Calculated properties

Q: What does HSE06+D3(BJ) give for a (V_S + 2H) defect near the interface of amorphous HfO2 with a WS2 monolayer (d = 1.5 Å from interface 1 into ML WS2) (remark: one site in one model; the passivant doesn't stay bonded at the defect; its depth differs with its charge; not checked against measurements)?
A: The binding energy (positive if bound) relative to 2 separate atoms of interstitial H 0.4 Å into the monolayer WS2 (Fermi level at the VBM of monolayer WS2) is -0.25 eV and the binding energy (positive if bound) relative to 2 separate atoms of interstitial H 0.4 Å into the monolayer WS2 (Fermi level at mid-gap of monolayer WS2) is -0.25 eV.